Crystal & System & Theory & Remark & Hf 4f7/2 binding energy shift relative to the substrate peak [eV] & Hf 4f7/2 XPS shift due to initial-state effects, measured from the substrate's own peak [eV] & ΔBE_final(Hf 4f7/2) vs. substrate peak [eV] \\
\hline
hydroxylated monoclinic HfO2(-111), with 2.3 terminal OH and 2.3 bridging OH per nm² & surface Hf atom (bonded to 6 O, and to N of the adsorbate; 1.8 Å below the adsorbate-free surface's top heavy atom) beside intact adsorbed HNEtMe, coverage 0.76 per nm² & r²SCAN ΔSCF on r²SCAN+rVV10 geometries & its lab check passed, but had no case like this; less sure for a transition metal in a compound & 0.14 & 0.11 & 0.03 \\